Simulation summary

An oxygen-for-nitrogen substitution (next to 3 Cr and 3 Ti) in CrTi2ZrN4 (space group R3m, #160) (1 in every 16 substituted) was studied in PBEsol+DMFT, where its long-time d-shell moment in the paramagnet (maximum over sites) equals 2.038 μ_B and its maximum equal-time d-shell moment equals 2.518 μ_B.
Mo2V2Se7Te (space group Cm, #8) was studied in PBEsol+DMFT, where its long-time d-shell moment in the paramagnet (maximum over sites) equals 0.709 μ_B and its maximum equal-time d-shell moment equals 1.948 μ_B.
Mn3FeSn2F12 (space group C2) was studied in PBEsol+DMFT, where its long-time d-shell moment in the paramagnet (maximum over sites) equals 4.913 μ_B and its maximum equal-time d-shell moment equals 4.921 μ_B.
An atomically thin sheet of MgV2Cl6 (space group C2/m, #12) (1L) was studied in PBEsol+DMFT (remark: not the ground state), where its long-time d-shell moment in the paramagnet (maximum over sites) equals 2.971 μ_B and its maximum equal-time d-shell moment equals 3.046 μ_B.
TiTaNb (space group I4mm, #107) was studied in PBEsol+DMFT, where its long-time d-shell moment in the paramagnet (maximum over sites) equals 0.263 μ_B, its maximum equal-time d-shell moment equals 1.753 μ_B and its effective mass enhancement equals 1.131.
Within PBEsol+DMFT, RuO2 (space group Pa-3) is found to have a long-time d-shell moment in the paramagnet (maximum over sites) of 0.520 μ_B and a maximum equal-time d-shell moment of 1.674 μ_B.
Ti4CrN5 (space group I4/mmm) was studied in PBEsol+DMFT (remark: not the ground state), where its long-time d-shell moment in the paramagnet (maximum over sites) equals 2.283 μ_B and its maximum equal-time d-shell moment equals 2.712 μ_B.
Within PBEsol+DMFT, ZrNb2N (space group P4/nmm, #129) is found to have a long-time d-shell moment in the paramagnet (maximum over sites) of 0.132 μ_B, a maximum equal-time d-shell moment of 1.736 μ_B and an effective mass enhancement of 1.099.
A sodium-for-germanium substitution in MnCo2Ge (space group Fm-3m, #225) (Na doping level: 12.5%) was studied in PBEsol+DMFT, where its long-time d-shell moment in the paramagnet (maximum over sites) equals 3.386 μ_B and its maximum equal-time d-shell moment equals 3.568 μ_B.
Ir3Co5 (space group I4/mmm, #139) was studied in PBEsol+DMFT, where its long-time d-shell moment in the paramagnet (maximum over sites) equals 0.818 μ_B and its maximum equal-time d-shell moment equals 1.657 μ_B.
Within PBEsol+DMFT, a nickel-for-iron substitution in FeAuZn (space group P4/nmm, #129) (1 in every 8 substituted) is found to have a long-time d-shell moment in the paramagnet (maximum over sites) of 1.917 μ_B and a maximum equal-time d-shell moment of 2.378 μ_B.
A neutral He interstitial in Al2TaNbO8 (space group Cm) (36-atom cell) was studied in PBEsol+DMFT, where its long-time d-shell moment in the paramagnet (maximum over sites) equals 0.030 μ_B and its maximum equal-time d-shell moment equals 1.372 μ_B.
Within PBEsol+DMFT, Ru substituting for Fe in Ti2MnFePt2Al2 (space group P-4m2) (1 in 4) is found to have a long-time d-shell moment in the paramagnet (maximum over sites) of 1.397 μ_B and a maximum equal-time d-shell moment of 1.985 μ_B.
Neutral silicon on the nickel site in CoNiCuSi (space group F-43m, #216) (32 atoms per supercell) was studied in PBEsol+DMFT, where its long-time d-shell moment in the paramagnet (maximum over sites) equals 0.342 μ_B and its maximum equal-time d-shell moment equals 1.396 μ_B.
La3TiAl2O9 (space group Cmmm, #65) was studied in PBEsol+DMFT, where its long-time d-shell moment in the paramagnet (maximum over sites) equals 0.723 μ_B and its maximum equal-time d-shell moment equals 1.345 μ_B.
Within PBEsol+DMFT, MnPbTeO6 (space group P312, #149) (remark: not the ground state) is found to have a long-time d-shell moment in the paramagnet (maximum over sites) of 2.959 μ_B and a maximum equal-time d-shell moment of 3.158 μ_B.
A neutral barium-site vacancy (next to 9 O) in Ba2CrO3F (space group P4/nmm, #129) (28 atoms per supercell) was studied in PBEsol+DMFT, where its long-time d-shell moment in the paramagnet (maximum over sites) equals 2.908 μ_B and its maximum equal-time d-shell moment equals 3.054 μ_B.
Cs2KMoF6 (space group Fm-3m, #225) was studied in PBEsol+DMFT, where its long-time d-shell moment in the paramagnet (maximum over sites) equals 2.858 μ_B and its maximum equal-time d-shell moment equals 2.952 μ_B.
Within PBEsol+DMFT, the (001) facet of MnNiGe (space group Pnma, #62) (film thickness 3.5 Å) is found to have a long-time d-shell moment in the paramagnet (maximum over sites) of 3.728 μ_B and a maximum equal-time d-shell moment of 3.839 μ_B.
Ba2MnO4 (space group I4/mmm, #139) was studied in PBEsol+DMFT (remark: not the ground state), where its long-time d-shell moment in the paramagnet (maximum over sites) equals 2.974 μ_B and its maximum equal-time d-shell moment equals 3.179 μ_B.
Within PBEsol+DMFT, Ni3Cu7 (space group C2/m, #12) is found to have a long-time d-shell moment in the paramagnet (maximum over sites) of 0.197 μ_B, a maximum equal-time d-shell moment of 0.974 μ_B and an effective mass enhancement of 1.498.
In substituting for Si in Fe3Si (space group P63/mmc) (25% In) was studied in PBEsol+DMFT, where its long-time d-shell moment in the paramagnet (maximum over sites) equals 1.351 μ_B and its maximum equal-time d-shell moment equals 2.111 μ_B.
FeGe2 (space group I4/mcm, #140) was studied in PBEsol+DMFT, where its long-time d-shell moment in the paramagnet (maximum over sites) equals 0.929 μ_B and its maximum equal-time d-shell moment equals 1.894 μ_B.
The (010) facet of KSr2RuO5 (space group Immm, #71) (film thickness 6.1 Å) was studied in PBEsol+DMFT (remark: not the ground state), where its long-time d-shell moment in the paramagnet (maximum over sites) equals 2.266 μ_B and its maximum equal-time d-shell moment equals 2.599 μ_B.